Calculated properties

Task: estimate the r2SCAN+rVV10 result for methoxo(methyl)bis(methylcyclopentadienyl)hafnium adsorbed on a full inhibitor layer of acetic acid (bound by AcOH + OH* → C2H3O2* + H2O; 3.4 per nm²), less one molecule per cell, on amorphous SiO2 with 4.1 OH/nm² (in-plane cell area 1.45 nm²) (remark: not checked against measurements; one patch of a glass that a learned potential made; the slab has a lower form).
Answer: energy of molecular adsorption, with negative values meaning bound -1.07 eV

Task: estimate the optB88-vdW//r2SCAN+rVV10 result for (1-ethyl-1,4-cyclohexadiene)(ethylbenzene)ruthenium adsorbed on amorphous Al2O3 with 7.2 OH per nm² (1.11 nm² cell) (remark: not checked against measurements; one patch of a glass that a learned potential made; the slab has a lower form).
Answer: energy of molecular adsorption, with negative values meaning bound -1.43 eV

Q: What does r2SCAN+rVV10 give for MoOF4 adsorbed on a full inhibitor layer of acetic acid (bound by AcOH → C2H3O2* + ½ H2; 5.6 per nm²) on bare TiN(100) slab (in-plane cell area 1.78 nm²) (remark: not checked against measurements; its electronic state is in doubt; the adsorbed precursor is ionized, so this holds only at about one per cell)?
A: The energy of molecular adsorption, with negative values meaning bound is -1.38 eV.

Q: What does optB88-vdW//r2SCAN+rVV10 give for bis(ethylcyclopentadienyl)ruthenium adsorbed on a full inhibitor layer of pyridine (bound by pyridine → C5H4N* + ½ H2; 4.7 per nm²) on pristine Cu(111) (in-plane cell area 1.48 nm²) (remark: not checked against measurements)?
A: The energy of molecular adsorption, with negative values meaning bound is -0.75 eV.

Q: What does optB88-vdW//r2SCAN+rVV10 give for HfCl4 adsorbed on a full inhibitor layer of 3-hexyne (bound by hexyne + H* → C6H11*; 2.5 per nm²), less one molecule per cell, on amorphous HfO2 with 6.7 OH/nm² (in-plane cell area 1.19 nm²) (remark: not checked against measurements; one patch of a glass that a learned potential made)?
A: The energy of molecular adsorption, with negative values meaning bound is -1.72 eV.

Task: estimate the optB88-vdW//r2SCAN+rVV10 result for 1,3-dimethylimidazol-2-ylidene adsorbed on pristine Ru(0001) (in-plane cell area 1.01 nm²) (remark: not checked against measurements).
Answer: energy of molecular adsorption, with negative values meaning bound -2.58 eV

Q: What does optB88-vdW//r2SCAN+rVV10 give for trimethoxy(propyl)silane adsorbed on β-Si3N4(0001) with 6.0 OH/nm² and 6.0 NH/nm² (in-plane cell area 1.50 nm²) (remark: not checked against measurements; the slab has a lower form)?
A: The energy of molecular adsorption, with negative values meaning bound is -1.23 eV.

Task: estimate the r2SCAN+rVV10 result for MoCl5 adsorbed on a full inhibitor layer of (dimethylamino)trimethylsilane (bound by SiMe3(NMe2) → SiC3H9* + C2H6N*; 1.3 per nm²) on clean C54-TiSi2(001) (in-plane cell area 1.57 nm²) (remark: not checked against measurements; includes a rearrangement of the surface; the slab has a lower form).
Answer: energy of molecular adsorption, with negative values meaning bound -6.83 eV

Q: What does r2SCAN+rVV10 give for (dimethylamino)trimethylsilane adsorbed on Mo(110)-(2×1)-O (0.5 ML, threefold hollow sites) (in-plane cell area 1.12 nm²) (remark: not checked against measurements)?
A: The energy of molecular adsorption, with negative values meaning bound is -0.93 eV.

Task: estimate the r2SCAN+rVV10 result for tetrakis(dimethylamido)hafnium adsorbed on a full inhibitor layer of 3-hexyne (bound by hexyne → C6H9* + ½ H2; 3.4 per nm²), less one molecule per cell, on pristine Co(0001) (in-plane cell area 1.47 nm²) (remark: not checked against measurements).
Answer: energy of molecular adsorption, with negative values meaning bound -0.89 eV

Q: What does optB88-vdW//r2SCAN+rVV10 give for tetrakis(dimethylamido)hafnium adsorbed on a full inhibitor layer of aniline (bound by aniline + OH* → C6H6N* + H2O; 2.7 per nm²) on native oxide of molybdenum, modeled as amorphous MoO3 with 4.1 OH per nm² (in-plane cell area 1.46 nm²) (remark: not checked against measurements; one patch of a glass that a learned potential made)?
A: The energy of molecular adsorption, with negative values meaning bound is -2.03 eV.

Task: estimate the optB88-vdW//r2SCAN+rVV10 result for HfCl4 adsorbed on a full inhibitor layer of benzotriazole (bound by benzotriazole → C6H5N3*; 2.0 per nm²), less one molecule per cell, on pristine W(110) (in-plane cell area 1.48 nm²) (remark: not checked against measurements).
Answer: energy of molecular adsorption, with negative values meaning bound -2.90 eV

Task: estimate the RPBE//r2SCAN+rVV10 result for butylphosphonic acid adsorbed on model Ru native oxide: disordered RuO2 overlayer on Ru(0001), 3.8 OH per nm² (in-plane cell area 1.57 nm²) (remark: not checked against measurements; a lower, reacted state exists; its electronic state is in doubt; one patch of a glass that a learned potential made).
Answer: energy of molecular adsorption, with negative values meaning bound -0.27 eV

Q: What does r2SCAN+rVV10 give for H2 adsorbed on a full inhibitor layer of acetic acid (bound by AcOH + OH* → C2H3O2* + H2O; 3.9 per nm²) on amorphous Ta2O5 with 4.7 OH/nm² (in-plane cell area 1.27 nm²) (remark: this method missed its lab check on layers' densities and losses; one patch of a glass that a learned potential made; the reference surface relaxed to a lower form; the slab has a lower form)?
A: The energy of molecular adsorption, with negative values meaning bound is -0.08 eV.

Task: estimate the optB88-vdW//r2SCAN+rVV10 result for (1,3-cyclohexadiene)(p-cymene)ruthenium adsorbed on amorphous TiO2 with 4.1 OH/nm² (in-plane cell area 1.46 nm²) (remark: not checked against measurements; one patch of a glass that a learned potential made).
Answer: energy of molecular adsorption, with negative values meaning bound -1.56 eV

Q: What does rev-vdW-DF2//r2SCAN+rVV10 give for SiH4 adsorbed on Si(100)-(2×1) with two Cl per dimer, one on each dimer atom (in-plane cell area 1.18 nm²) (remark: not checked against measurements)?
A: The energy of molecular adsorption, with negative values meaning bound is -0.13 eV.